DFT results

## Ni9Ta2Zn in P-3m1
PBEsol results
volume: 11.6 Å³/atom